rev-vdW-DF2 predicts that Al(C2H5)3 adsorbed on Al-terminated γ-TiAl(110) precovered with 17.5 Al per nm² (1.37 nm² cell) has a shortest bond from adsorbate Al to surface Al of 2.62 Å, a shortest bond from adsorbate C to surface Al of 2.14 Å, a longest Al-C bond length within the adsorbate of 2.33 Å and a C-C bond length within the adsorbate of 1.54 Å.
rev-vdW-DF2 gives AlH3(N(CH3)3) adsorbed on Al-terminated RuAl(100) precovered with 1.9 chd per nm² (1.61 nm² cell, chd: 1,3-cyclohexadiene) a shortest bond from adsorbate Al to surface Al of 2.61 Å, a shortest bond from adsorbate Al to surface Ru of 2.65 Å, a shortest bond from adsorbate H to surface Al of 1.75 Å, a Al-N bond length within the adsorbate of 2.12 Å, a C-N bond length within the adsorbate of 1.49 Å and a longest Al-H bond length within the adsorbate of 1.83 Å.